First-principles data

Crystal & Functional & Intramolecular Hf–H bond length of the adsorbed species [Å] \\
\hline
HfH(cyclo[CCHCHCHCH])Cp adsorbed on Hf/N-terminated HfN(100) & rev-vdW-DF2 & 1.94 \\